We ran PBEsol+U on the (010) surface plane of TiRuO3 (titanium ruthenium oxide) (No. 11) (11.0 Å film) (remark: doubtful: it includes the strain energy of another functional's geometry) and found that its surface energy is 1.76 J m⁻².
We ran DFT-LDA on IrBi3O7 (iridium bismuth oxide) (No. 63) and found that its N(E) within ~0.4 eV of EF is 0.348 states/eV per atom.
When a neutral vanadium vacancy in intermetallic TaVMoRu (No. 99) (32-atom cell, from the pure elements) is calculated with PET-MAD-S 1.6 (machine-learned potential), the energy of formation is 3.25 eV.
We ran DFT (PBEsol) on the (110) surface plane of intermetallic Ti2CrRh (No. 123) (10.6 Å film) and found that its surface energy is 2.60 J m⁻².